First-principles data

Within PET-OMat-S (machine-learned potential), Ge7Sb in R3m, No. 160 (remark: doubtful: the cell and its end members may not have kept one structure) is found to have an energy of mixing from Sb and Ge in the R-3m structure of 11.87 meV/atom.